Computed values

Crystal  Case  Method  Remark  Bond distance of the new C–Cu bond in the final state [Å]
CuCl(110) surface  ligand transfer Cl* + Zn(CH3)2 → CH3* + ZnCl(CH3), which hands CH3 to a top Cu atom (originally bonded to 3 Cl), 1.60 nm² cell  r²SCAN+rVV10  the product has a lower form; the whole slab distorted, so it may not be the real surface  2.00